Calculated properties

PET-OMat-S (machine-learned potential) run on ordered Sn0.25Ge0.375Si0.375 (R3m) finished: V/N = 25.4 Å³/atom
DFT (PBE) run on NbLi2PO6 (R3) finished: ΔE_f = -2.21 eV atom⁻¹
PBE0 run on GeC (P63/mmc), at 1.5 GPa finished: calculated band gap = 1.44 eV
PET-OMat-S (machine-learned potential) run on Al6PAs5 (Pm) finished: Hill shear modulus = 40.35 GPa, Hill-averaged Young's modulus = 101.5 GPa, ν_VRH = 0.258, hardness (Vickers, empirical estimate) = 6.093 GPa, longitudinal acoustic velocity (polycrystalline average) = 6.030 km s⁻¹, polycrystalline transverse sound velocity = 3.443 km s⁻¹
HSEsol run on AlScY2O6 (P-6m2), (0001) biaxial strain, ε = +1% finished: calculated min. direct gap = 4.849 eV
DFT (PBE) run on GeS, sheet, uniaxial strain ε_xx = +0.75%, x ∥ shortest lattice vector finished: ionization energy = 5.10 eV
PET-OMat-S (machine-learned potential) run on Sn4Fe3Ru (R3) finished: V/N = 17.2 Å³/atom
r2SCAN meta-GGA run on Ti4AlC2Sn (P-6m2) finished: calculated band gap = 0.00 eV
DFT (PBE) run on NbBiSe4 (Cmmm) finished: ΔE_f = -0.35 eV atom⁻¹
MACE-MPA-0 (machine-learned potential) run on CoNiGe2 (Pmc21), +1% uniaxial strain along [010] finished: V/N = 13.5 Å³/atom
r²SCAN+rVV10+SOC run on Zn4PbSe5 (R3m) finished: V/N = 24.9 Å³/atom
DFT (PBEsol) run on CoAgAl2 (P4/mmm) finished: DOS within ~0.2 eV of E_F = 0.350 states/eV per atom, spin polarization near the Fermi level = 4.14 %, Hill shear modulus = 64.16 GPa, Hill-averaged Young's modulus = 166.7 GPa, C11 = 243.2 GPa, C12 = 79.65 GPa